magnesium acetylide (space group P42/mnm), Fe dopant on a Mg site, 1 in every 16 substituted by DFT-LDA (remark: doubtful: it includes the strain energy of another functional's geometry) -> energy of substitution 2.5 eV
TlKS3 (space group Cc), Te dopant on a S site (next to 2 S), 1 in every 18 substituted by vdW-DF2 (remark: doubtful: it includes the strain energy of another functional's geometry) -> energy of substitution 0.5 eV
Pd14VMg (space group P4/mmm), Cu dopant on a Pd site (site 1 of 5), 1 in every 28 substituted by MACE-MPA-0 (machine-learned potential) -> energy of substitution -0.1 eV
Hf2RhAl3 (space group R-3m), Au substituting for Rh, 1 in 4 by WC (remark: doubtful: it includes the strain energy of another functional's geometry) -> energy of substitution 0.7 eV
RuSrSi3 (space group I4mm), Al dopant on a Si site (4-fold site), 1 in every 27 substituted by r2SCAN meta-GGA -> energy of substitution 0.1 eV
TiVCl6 (space group C2/m), Zr substituting for V, 1 in 4 by HSE06+D3(BJ) (remark: doubtful: it includes the strain energy of another functional's geometry) -> energy of substitution -2.1 eV
W2La2O9 (space group P-1), Se dopant on a W site (5-fold site), 1 in every 4 substituted by DFT (PBEsol) (remark: doubtful: it relaxed to a cell whose proportions differ from the given one's by over 8%) -> energy of substitution 6.1 eV
Ta3B2 (space group P4/mbm), Na dopant on a Ta site (12-fold site), 1 in every 18 substituted by PET-OMat-S (machine-learned potential) -> energy of substitution 3.7 eV